Computed values

* P6₃mc phase of InN with 2.78% of its indium atoms replaced by silicon (8.9×10²⁰ cm⁻³), neutral dopants arranged periodically, fixed undoped r2SCAN cell, without spin-orbit interaction: TASK on r²SCAN geometries (remark: not checked against measurements) penetration of the Fermi level into the conduction band of the impurity-free host with as many electrons in a uniform positive background 1.546 eV